Simulation summary

At the LDA level, ZrTiSi4 (Pmma) (remark: doubtful: it includes the strain energy of another functional's geometry) shows a ΔEf of -0.67 eV/atom. According to r2SCAN+SOC, a Li atom occupying an Ag lattice site (Li_Ag) in triclinic CaAu10Ag2 (P-1) (substitution level 1/4) (remark: doubtful) has a DOS within ~0.4 eV of EF of 0.257 states/eV per atom. According to BEEF-vdW, a neutral Cu vacancy (V_Cu) in tetragonal LaCu2O4 (I41/a) (pure-element reservoirs, 28-atom supercell) (remark: doubtful: it includes the strain energy of another functional's geometry) has a formation energy of 2.76 eV. According to r2SCAN, tetragonal RhGa4(001) surface (P-421c) (film thickness 9.7 Å) has a work function φ of 4.52 eV. At the PBEsol level, alpha-Cu2V2O7 (remark: not the ground state) shows a net magnetic moment μ of 0.18 Bohr magnetons per atom. At the SOGGA level, TiCoAgAl (P4mm) shows a DOS within ~0.2 eV of EF of 0.924 states/eV per atom and an average vF of 2.421 10⁵ m/s. At the r2SCAN level, Li2TaNbO6 (Pmm2) shows an a-axis lattice constant of 3.909 Å, a cell length b of 7.819 Å and a unit-cell parameter c of 4.068 Å. According to PBEsol+DMFT, cubic HfZrFe4 (F-43m) has a max. long-lived d moment (PM state) of 0.959 Bohr magnetons and a max. d-shell μ_inst of 2.040 Bohr magnetons. According to LDA, a sheet of HfZrSSe3 (Cm) (1 layer) has an E_vac − E_CBM of 5.46 eV. At the HSE12s level, orthorhombic W2NiB2(010) surface (Immm) (film thickness 4.5 Å) (remark: doubtful) shows an E_vac − E_CBM of 4.76 eV. According to r2SCAN, Nb2AlC MAX phase (P63/mmc) has a DOS within ~0.4 eV of EF of 0.338 states/eV per atom. At the PBEsol level, P substituting for S (site 3 of 3) in Hg5ZnS3Se3 (P3m1) (1 in 9) shows a ΔE_sub of 1.44 eV. At the r2SCAN+rVV10 level, As substituting for Al (site 1 of 2) in D022 TiAl3 (I4/mmm) (1 in 27) shows a ΔE_sub of -0.27 eV. According to r2SCAN, rhombohedral Nb2V3Fe (R-3m) has an a-axis lattice constant of 5.024 Å and a unit-cell parameter c of 11.92 Å. According to MS-PBEl, WAlN2 (P3m1) (remark: doubtful: it includes the strain energy of another functional's geometry) has a ΔEf of -0.57 eV/atom. At the HSE06 level, monoclinic Sn3SiSeO7 (C2) shows a hole effective mass mh* harmonically averaged over directions of 1.486 m_0. According to PBEsol, CdZnTe2 (R3m) (under -3% of biaxial strain in the (0001) plane ({111} on the underlying cubic axes)) has an a-axis lattice constant of 4.289 Å and a unit-cell parameter c of 22.41 Å. At the r2SCAN level, monoclinic CoCr2Te4(110) surface (C2/m) (film thickness 11.2 Å) shows a mean NN distance of 2.639 Å, a vertical distance between the film's topmost and bottommost nuclei of 10.36 Å and a shortest nearest-neighbor distance of 2.572 Å. According to LDA, Hf4NiAl (I422) has a DOS within ~0.4 eV of EF of 1.163 states/eV per atom. At the vdW-DF-C09 level, the (100) surface of MgPb4Se5 (C2/m) (12.2 Å film) (remark: doubtful: it includes the strain energy of another functional's geometry) shows a surface energy per unit area of 0.63 J/m2. According to HSE06, a Ni atom occupying a Ge lattice site (Ni_Ge) in cristobalite-type GeO2 (P41212) (substitution level 1/8) has a calculated largest spacing between adjacent energy levels near the Fermi level of 1.656 eV, a calculated HOMO-LUMO gap of 1.656 eV, a net spin magnetic moment per cell of 4 Bohr magnetons and a largest atomic spin magnetic moment of 2.203 Bohr magnetons. In experiments on undoped GeO2 (rutile, P42/mnm), the band gap is 4.68 eV. According to PBEsol, tetragonal CaAg4Zn2 (I4/mmm) has an incompressibility of 85 GPa. According to PBEsol, Sn2GeSi3C2 (Pmm2) has a volume per atom of 17.8 Å³/atom. At the r2SCAN level, Nb substituting for Cu in Ba2CuO3 (Immm) (1 in 5) shows a ΔE_sub of -3.45 eV.